Simulation summary

Mn2VZn [Fm-3m, No. 225]
functional: r2SCAN
mass density: 6.76 g/cm^3
decomposition energy ΔEd (compound minus competing phases): -11 meV/atom
atomization energy per atom: 3.33 eV/atom
density of states at the Fermi level: 0.52 per eV per atom

Cs2Pd3Tl3Pb2 [R-3m]
functional: r2SCAN
mass density: 8.60 g/cm^3
decomposition energy ΔEd (compound minus competing phases): 42 meV/atom
atomization energy per atom: 2.81 eV/atom
density of states at the Fermi level: 0.62 per eV per atom

ε-silver vanadium oxide
functional: r2SCAN
mass density: 4.86 g/cm^3
decomposition energy ΔEd (compound minus competing phases): 4 meV/atom
atomization energy per atom: 5.39 eV/atom

KLi2(OH)3 [P21/m]
functional: r2SCAN+rVV10
mass density: 2.09 g/cm^3
decomposition energy ΔEd (compound minus competing phases): -30 meV/atom
atomization energy per atom: 3.82 eV/atom

Na3Ag(PO4)2 [C2/m]
functional: r2SCAN
mass density: 3.67 g/cm^3
atomization energy per atom: 4.52 eV/atom

CoFeSc [Imma, No. 74]
functional: r2SCAN
mass density: 6.20 g/cm^3
decomposition energy ΔEd (compound minus competing phases): -4 meV/atom
atomization energy per atom: 4.75 eV/atom
density of states at the Fermi level: 0.50 per eV per atom

GaPtY [Pnma, No. 62]
functional: PBE
mass density: 9.90 g/cm^3
decomposition energy ΔEd (compound minus competing phases): -68 meV/atom
atomization energy per atom: 5.23 eV/atom
density of states at the Fermi level: 0.55 per eV per atom

ClO4P2Yb [Pmmm, No. 47]
functional: r2SCAN
mass density: 3.29 g/cm^3
decomposition energy ΔEd (compound minus competing phases): 231 meV/atom
atomization energy per atom: 4.90 eV/atom
density of states at the Fermi level: 0.63 per eV per atom

Ca2Mn(PO4)2·2H2O [P-1]
functional: r2SCAN+U+rVV10
mass density: 3.16 g/cm^3
decomposition energy ΔEd (compound minus competing phases): -7 meV/atom
lab value: density 3.095 g/cm³ (fairfieldite, single crystal, calculated from X-ray cell)

La2Ni7 [R-3m, No. 166]
functional: r2SCAN
mass density: 8.66 g/cm^3
decomposition energy ΔEd (compound minus competing phases): -5 meV/atom
atomization energy per atom: 4.75 eV/atom
density of states at the Fermi level: 0.66 per eV per atom
lab value: La2Ni7 (Ce2Ni7 type, P63/mmc): density 8.36 g/cm³ (X-ray density, X-ray powder diffraction)

C2NV4 [P4_122, No. 91]
functional: r2SCAN
mass density: 5.82 g/cm^3
decomposition energy ΔEd (compound minus competing phases): 42 meV/atom
atomization energy per atom: 6.34 eV/atom
density of states at the Fermi level: 0.65 per eV per atom

Sc6Rh8Pt8Si7 [Fm-3m]
functional: r2SCAN
mass density: 10.79 g/cm^3
decomposition energy ΔEd (compound minus competing phases): 113 meV/atom
atomization energy per atom: 6.05 eV/atom
density of states at the Fermi level: 0.47 per eV per atom

Cl3NZr [Immm, No. 71]
functional: PBE
mass density: 2.13 g/cm^3
decomposition energy ΔEd (compound minus competing phases): 311 meV/atom
atomization energy per atom: 4.45 eV/atom

K2MnO6Te [P-6m2, No. 187]
functional: r2SCAN+U
mass density: 4.50 g/cm^3
decomposition energy ΔEd (compound minus competing phases): 42 meV/atom

CdK4P2 [R-3m, No. 166]
functional: r2SCAN
mass density: 2.17 g/cm^3
decomposition energy ΔEd (compound minus competing phases): -68 meV/atom
atomization energy per atom: 2.08 eV/atom

Al(OH)3 [Cm]
functional: r2SCAN+rVV10
mass density: 2.51 g/cm^3
decomposition energy ΔEd (compound minus competing phases): 22 meV/atom
atomization energy per atom: 4.66 eV/atom
lab value: Al(OH)3 (P21/c): cohesive energy 716.42 kcal/mol (enthalpy of atomisation at 298.15 K); Al(OH)3 (gibbsite, P21/c): density 2.42 g/cm³ (X-ray density)

CsBa2CrTe4 [C2221]
functional: r2SCAN
mass density: 5.00 g/cm^3
decomposition energy ΔEd (compound minus competing phases): 164 meV/atom
atomization energy per atom: 3.46 eV/atom

glaserite-type FeNa3O8P2
functional: r2SCAN+U
mass density: 3.31 g/cm^3
decomposition energy ΔEd (compound minus competing phases): -15 meV/atom

cubic double perovskite Ba2BiLuO6
functional: r2SCAN
mass density: 8.07 g/cm^3
decomposition energy ΔEd (compound minus competing phases): -95 meV/atom
atomization energy per atom: 5.45 eV/atom

K2TiS3 [Cmcm]
functional: r2SCAN
mass density: 2.32 g/cm^3
atomization energy per atom: 4.14 eV/atom

LuZn2Al2 [Cmmm]
functional: r2SCAN
mass density: 7.00 g/cm^3
atomization energy per atom: 3.20 eV/atom
density of states at the Fermi level: 0.316 per eV per atom

KMnO2 [C2/m, No. 12]
functional: r2SCAN+U
mass density: 3.99 g/cm^3

Al5Fe4Nb [C2/m, No. 12]
functional: r2SCAN
mass density: 5.95 g/cm^3
decomposition energy ΔEd (compound minus competing phases): 117 meV/atom
atomization energy per atom: 4.52 eV/atom

B8Fe4Sc [Immm, No. 71]
functional: r2SCAN
mass density: 5.40 g/cm^3
decomposition energy ΔEd (compound minus competing phases): 157 meV/atom
atomization energy per atom: 5.82 eV/atom
density of states at the Fermi level: 0.31 per eV per atom